First-principles data

uncovered (111) face of platinum, O atom (bonded to C, and to Pt of the surface; accepting an H bond from O) of intact adsorbed acetylacetone (enol), θ = 0.94 nm⁻² by r²SCAN+rVV10 -> bond length d(O-C) 1.37 angstrom, length of the O-Pt bond to the substrate 2.09 angstrom, d(H···A) of the H-bond accepted from O 1.55 angstrom, height z (z = 0 at the top heavy atom of the adsorbate-free surface) 2.0 angstrom
clean GaAs(110) surface, O atom (bonded to C; one of 2 alike) of intact adsorbed CoCp(CO)2, θ = 0.74 nm⁻² by r²SCAN+rVV10 -> bond length d(O-C) 1.15 angstrom, height z (z = 0 at the top heavy atom of the adsorbate-free surface) 1.8 angstrom
uncovered (0001) face of cobalt, O atom (bonded to C, and to 2 Co of the surface) of intact adsorbed tBuCOOH, θ = 1.19 nm⁻² by r²SCAN+rVV10 -> bond length d(O-C) 1.25 angstrom, smallest r(O–Co) to a substrate atom 2.07 angstrom, maximum O–Co bond distance to the substrate 2.17 angstrom, height z (z = 0 at the top heavy atom of the adsorbate-free surface) 1.8 angstrom
structurally distorted (100)-oriented cubic TaN with a bare surface, O atom (bonded to C; one of 2 alike) of intact adsorbed W(CO)6, θ = 0.65 nm⁻² by r²SCAN+rVV10 (remark: the thin slab distorts; the surface is metastable, as it has a lower form; a lower magnetic state wasn't used) -> bond length d(O-C) 1.15 angstrom, height z (z = 0 at the top heavy atom of the adsorbate-free surface) 4.6 angstrom
uncovered (110) face of tungsten, O atom (bonded to C, and to 2 W of the surface; one of 2 alike) of intact adsorbed W(CO)6, θ = 0.88 nm⁻² by r²SCAN+rVV10 (remark: partly dissociated, with a bond stretched by over 18%; at best metastable, as a reacted form is lower) -> bond length d(O-C) 1.38 angstrom, smallest r(O–W) to a substrate atom 2.10 angstrom, maximum O–W bond distance to the substrate 2.37 angstrom, height z (z = 0 at the top heavy atom of the adsorbate-free surface) 1.8 angstrom
4H-SiC(000-1):H (one H on every first-layer C), O atom (bonded to C and Si of the surface) of adsorbed atomic O, θ = 1.02 nm⁻² by r²SCAN+rVV10 (remark: at best metastable, as a reacted form is lower; a bond of the surface opens) -> length of the O-C bond to the substrate 1.40 angstrom, length of the O-Si bond to the substrate 1.65 angstrom, height z (z = 0 at the top heavy atom of the adsorbate-free surface) 0.7 angstrom
F/a-HfO<sub>2</sub> at 6.7 F atoms nm⁻², O atom (in CHO2; bonded to C, and to Hf of the surface; one of 2 alike) of reacted HCOOH (split into CHO2 (on Hf) and H (on O)), θ = 0.84 nm⁻² by r²SCAN+rVV10 (remark: one small patch, and a learned potential made the glass; the surface is metastable, as it has a lower form; other products may be lower) -> bond length d(O-C) 1.25 angstrom, length of the O-Hf bond to the substrate 2.63 angstrom, height z (z = 0 at the top heavy atom of the adsorbate-free surface) -2.1 angstrom
La<sub>2</sub>O<sub>3</sub>(0001) (hexagonal, hydroxylated, 10.0 OH/nm²), O atom (in C3H7AlO; bonded to C and Al) of the adsorbed product of the step O-H* + O-AlMe(OiPr)* → (O)2Al(OiPr)* + CH4 (earlier: AlMe2(OiPr) monomer binds at O-H and loses Me as CH4), θ = 0.83 nm⁻² by r²SCAN+rVV10 (remark: one of several forms of this termination; the surface is metastable, as it has a lower form; the product may have lower forms) -> bond length d(O-C) 1.41 angstrom, bond length d(O-Al) 1.74 angstrom, height z (z = 0 at the top heavy atom of the adsorbate-free surface) 1.7 angstrom